First-principles data

- one added water molecule (whole or as two hydroxyls) in amorphous Ga-Zn oxide (Ga:Zn = 1:5), Fermi level at the conduction band minimum, against water vapour: DFT (r2SCAN) (remark: a learned potential made the glass; not checked against measurements, and a related check on crystals missed; without dispersion) standard deviation over sites beside voids of the formation energy (charge 0, as two hydroxyls) 0.31 eV, standard deviation over sites beside voids of the formation energy (charge 0, as a whole molecule) 0.28 eV
- single H2O inserted into amorphous In-Ga-Zn oxide (1:2:1 cation ratio) as an intact molecule or an OH pair, Fermi level at the conduction band minimum, against water vapour: DFT (r2SCAN) (remark: a learned potential made the glass; not checked against measurements, and a related check on crystals missed; without dispersion) standard deviation over sites beside voids of the formation energy (charge 0, as two hydroxyls) 0.24 eV, standard deviation over sites beside voids of the formation energy (charge 0, as a whole molecule) 0.20 eV
- (H$_{2}$)_i in amorphous In–Ga–Zn–O (In:Ga:Zn = 2:3:1), Fermi level at the CBM, referenced to gas-phase H$_{2}$: DD-PBE0 (remark: a learned potential made the glass; not checked against measurements) spread (1σ) in formation energy over sites adjacent to voids for H$_{2}$ that stays intact at charge 0 0.15 eV
- (N$_{2}$)_i in amorphous In–Ga–Zn–O (In:Ga:Zn = 5:1:3), Fermi level at the CBM, referenced to gas-phase N$_{2}$: DFT (r2SCAN) (remark: a learned potential made the glass; not checked against measurements; without dispersion) formation energy SD over void-adjacent sites (net charge 0) 0.52 eV
- one added water molecule (whole or as two hydroxyls) in amorphous InGaZnO4 of low density (4.75 g/cm³), Fermi level at the conduction band minimum, against water vapour: DD-PBE0 (remark: a learned potential made the glass; not checked against measurements, and a related check on crystals missed; without dispersion) standard deviation over sites beside voids of the formation energy (charge 0, as two hydroxyls) 0.44 eV, standard deviation over sites beside voids of the formation energy (charge 0, as a whole molecule) 0.22 eV
- (H$_{2}$)_i in amorphous In–Ga–Zn–O (In:Ga:Zn = 2:1:2), Fermi level at the CBM, referenced to gas-phase H$_{2}$: DFT (r2SCAN) (remark: a learned potential made the glass; not checked against measurements) spread (1σ) in formation energy over sites adjacent to voids for H$_{2}$ that stays intact at charge 0 0.12 eV
- (N$_{2}$)_i in amorphous In–Ga–Zn–O (In:Ga:Zn = 5:1:6), Fermi level at the CBM, referenced to gas-phase N$_{2}$: hybrid DFT (HSE06) (remark: a learned potential made the glass; not checked against measurements; without dispersion) formation energy SD over void-adjacent sites (net charge 0) 0.30 eV
- interstitial H$_{2}$ in amorphous In-Zn-O (In:Zn = 5:1), Fermi level at the CBM, referenced to gas-phase H$_{2}$: hybrid DFT (HSE06) (remark: a learned potential made the glass; not checked against measurements) spread (1σ) in formation energy over sites adjacent to voids for H$_{2}$ that stays intact at charge 0 0.13 eV
- an interstitial H2 molecule in amorphous In-Ga-Zn oxide (In:Ga:Zn = 3:1:1), Fermi level at the conduction band minimum, against H2 gas: DFT (r2SCAN) (remark: a learned potential made the glass; not checked against measurements) spread (1σ) in formation energy over sites adjacent to voids for H$_{2}$ that stays intact at charge 0 0.10 eV
- interstitial H$_{2}$ in amorphous In-Ga-O (In:Ga = 2:1), Fermi level at the CBM, referenced to gas-phase H$_{2}$: HISS (remark: a learned potential made the glass; not checked against measurements) spread (1σ) in formation energy over sites adjacent to voids for H$_{2}$ that stays intact at charge 0 0.15 eV
- (H$_{2}$)_i in amorphous In–Ga–Zn–O (In:Ga:Zn = 10:1:1), Fermi level at the CBM, referenced to gas-phase H$_{2}$: HISS (remark: a learned potential made the glass; not checked against measurements) spread (1σ) in formation energy over sites adjacent to voids for H$_{2}$ that stays intact at charge 0 0.16 eV
- interstitial H$_{2}$ in amorphous In-Ga-O (In:Ga = 3:1), Fermi level at the CBM, referenced to gas-phase H$_{2}$: HSE06 (relaxed in HSE06) (remark: a learned potential made the glass; not checked against measurements) spread (1σ) in formation energy over sites adjacent to voids for H$_{2}$ that stays intact at charge 0 0.06 eV
- interstitial H$_{2}$ in amorphous In-Zn-O (In:Zn = 1:1), Fermi level at the CBM, referenced to gas-phase H$_{2}$: hybrid DFT (HSE06) (remark: a learned potential made the glass; not checked against measurements) spread (1σ) in formation energy over sites adjacent to voids for H$_{2}$ that stays intact at charge 0 0.10 eV
- interstitial molecular N$_{2}$ in amorphous In$_{2}$O$_{3}$, Fermi level at the CBM, referenced to gas-phase N$_{2}$: HISS (remark: a learned potential made the glass; not checked against measurements; without dispersion) formation energy SD over void-adjacent sites (net charge 0) 0.24 eV
- interstitial N$_{2}$ in amorphous In-Zn-O (In:Zn = 1:2), Fermi level at the CBM, referenced to gas-phase N$_{2}$: HISS (remark: a learned potential made the glass; not checked against measurements; without dispersion) formation energy SD over void-adjacent sites (net charge 0) 0.53 eV
- interstitial molecular N$_{2}$ in amorphous Ga$_{2}$O$_{3}$, Fermi level at the CBM, referenced to gas-phase N$_{2}$: DD-PBE0 (remark: a learned potential made the glass; not checked against measurements; without dispersion) formation energy SD over void-adjacent sites (net charge 0) 0.59 eV